- BaMnTaO5 in P-1: r²SCAN+U maximum atomic magnetic moment μ$_{max}$ 3.37 μB, J$_{s}$ 0.00 T, E(lowest non-FM order) − E(FM) -8 meV per magnetic atom
- Fe$_{6}$In$_{7}$GaO$_{21}$ in #11: r²SCAN+U maximum atomic magnetic moment μ$_{max}$ 3.88 μB, J$_{s}$ 0.00 T, E(lowest non-FM order) − E(FM) -170 meV per magnetic atom
- Ti3V10O16 in Pm-3n: r²SCAN+U maximum atomic magnetic moment μ$_{max}$ 2.05 μB, J$_{s}$ 0.00 T
- MnCoNi$_{2}$Ge$_{2}$ in #156: r2SCAN maximum atomic magnetic moment μ$_{max}$ 3.59 μB, J$_{s}$ 0.00 T, abs(P(E$_{F}$)) 0.00 %, E(lowest non-FM order) − E(FM) -22 meV per magnetic atom
- Cr4MnFe2 in I4/mmm: r2SCAN maximum atomic magnetic moment μ$_{max}$ 2.98 μB, J$_{s}$ 0.00 T, abs(P(E$_{F}$)) 0.00 %
- Mn2YSi2 in I4/mmm: r2SCAN maximum atomic magnetic moment μ$_{max}$ 2.37 μB, J$_{s}$ 0.00 T, abs(P(E$_{F}$)) 0.00 %, E(lowest non-FM order) − E(FM) -28 meV per magnetic atom; vs lab value: ordered moment = 2.4 μB (for Mn)
- Mg$_{7}$ZnCo$_{8}$N$_{8}$ in #115: r2SCAN maximum atomic magnetic moment μ$_{max}$ 1.41 μB, J$_{s}$ 0.00 T, abs(P(E$_{F}$)) 0.00 %, E(lowest non-FM order) − E(FM) -93 meV per magnetic atom
- Ga3TiO6 in R-3m: r²SCAN+U (remark: the magnetic order is undecided) maximum atomic magnetic moment μ$_{max}$ 0.24 μB, J$_{s}$ 0.03 T, abs(P(E$_{F}$)) 67 %, E(lowest non-FM order) − E(FM) 0.0 meV per magnetic atom
- Mn2Ni2GeTe in I-42d: r2SCAN maximum atomic magnetic moment μ$_{max}$ 3.77 μB, J$_{s}$ 0.98 T, abs(P(E$_{F}$)) 63 %, E(lowest non-FM order) − E(FM) 175 meV per magnetic atom
- NiAs-type CrTe in P63/mmc: r²SCAN+rVV10 maximum atomic magnetic moment μ$_{max}$ 3.84 μB, J$_{s}$ 1.00 T, abs(P(E$_{F}$)) 100 %, E(lowest non-FM order) − E(FM) 83.3 meV per magnetic atom; vs lab value: ordered moment = 2.45 μB (NiAs type, for Cr), saturation magnetisation = 0.31 T (NiAs type, 293 K)
- HfTiMn$_{3}$Si in #160: r2SCAN maximum atomic magnetic moment μ$_{max}$ 2.53 μB, J$_{s}$ 0.17 T, abs(P(E$_{F}$)) 3 %
- Bi$_{2}$CuCoO$_{6}$ in #8: r²SCAN+U+rVV10 maximum atomic magnetic moment μ$_{max}$ 2.72 μB, J$_{s}$ 0.19 T
- CaSmNiFeO$_{6}$ in #7: r²SCAN+U (remark: 4f moments left out) maximum atomic magnetic moment μ$_{max}$ 3.17 μB, J$_{s}$ 0.54 T, E(lowest non-FM order) − E(FM) 64 meV per magnetic atom
- Fe$_{5}$Pd in #67: r2SCAN (remark: the magnetic order is undecided) maximum atomic magnetic moment μ$_{max}$ 3.03 μB, J$_{s}$ 2.16 T, abs(P(E$_{F}$)) 59 %, E(lowest non-FM order) − E(FM) 0.0 meV per magnetic atom
- La$_{2}$FeTe$_{4}$ in #55: r²SCAN+rVV10 maximum atomic magnetic moment μ$_{max}$ 3.41 μB, J$_{s}$ 0.00 T, E(lowest non-FM order) − E(FM) -28 meV per magnetic atom
- LiNi$_{3}$O$_{4}$ in #65: HSE06 (remark: the magnetic order is undecided) maximum atomic magnetic moment μ$_{max}$ 1.68 μB, J$_{s}$ 0.17 T, E(lowest non-FM order) − E(FM) -76 meV per magnetic atom